1. Zn2SSe (space group P-4m2), +3% biaxial strain in the (100) plane, other dimensions held: DFT (PBEsol) mean distance to the nearest neighbour 2.404 Å, shortest distance from Zn to its first shell of neighbours 2.376 Å, longest distance from Zn to its first shell of neighbours 2.480 Å
2. Hg$_{3}$Se$_{2}$Te (space group No. 186), same cell size and shape as Cd$_{3}$Se$_{2}$Te: r2SCAN meta-GGA mean distance to the nearest neighbour 2.690 Å, mean distance from the Hg site to its 4 nearest neighbours 2.721 Å
3. Hg2SSe (space group R3m): DFT (PBEsol) (remark: doubtful) mean distance to the nearest neighbour 2.575 Å, lattice constant c 20.88 Å
4. HgSiCSe, two-dimensional crystal, under an in-plane biaxial strain of +6%: DFT (PBE) mean distance to the nearest neighbour 2.139 Å, height between the outermost atoms 3.150 Å, shortest distance from Hg to its first shell of neighbours 2.365 Å, longest distance from Hg to its first shell of neighbours 2.365 Å